Simulation summary

Compound & Space group & Theory & Remark & Theoretical band gap [eV] \\
\hline
GeSiC & #44 & DFT-HSE06 & doubtful & 0.35 \\